DFT results

crystal; case; theory; remark; additional thermal resistivity at 300 K [m K/kW]
β-trisilicon tetranitride; vacancy on Si's site, charge -4, no free-carrier scattering, 1e20 defects/cm³, averaged over directions; HSE06 (partly with r2SCAN force constants) + T-matrix and Boltzmann transport; "the same calculation in r2SCAN missed its lab check on dopants that give free carriers; the defect's scattering is probably a little low; this method makes the pure crystal's conductivity far too high; a lower structure may have been missed; this charge state may not be the stable one"; 7.3